Simulation summary

CaGa2As2O7 (space group R32)
functional: MACE-MPA-0 (machine-learned potential)
lowest optical phonon at the zone centre (negative if imaginary): -62.54 cm⁻¹

triclinic ordered Si$_{0.75}$Ge$_{0.25}$TeI (space group P1, triclinic)
functional: r2SCAN+D3(BJ)
remark: without LO-TO splitting
highest zone-center phonon frequency: 484 cm⁻¹

WPtRu (space group P4/nmm)
functional: PET-OMat-S (machine-learned potential)
volume: 15.2 Å³ per atom

orthorhombic AgInS$_2$ (space group Pmn2$_1$, orthorhombic)
functional: GGA-PBEsol
lowest optical phonon at the zone centre (negative if imaginary): 24.91 cm⁻¹